Simulation summary

## cubic Cu in Fm3̄m, brittle cleavage along a (100) sheet of Zn solutes occupying Cu lattice sites, Zn coverage 3.92 atoms nm⁻² or 1 per 4 primitive 1×1 cells, no net cell charge, cleavage through a 1.79 Å interlayer gap
r2SCAN+rVV10 on r2SCAN geometries results
remark: not checked against measurements
change in the work of rigid separation from the pure host value, per zinc atom: -0.29 eV
maximum traction under rigid separation (estimated at the r2SCAN peak-traction opening): 24.0 GPa
relative change in peak traction compared with the pure crystal, estimated at the r2SCAN peak opening: -4.9 %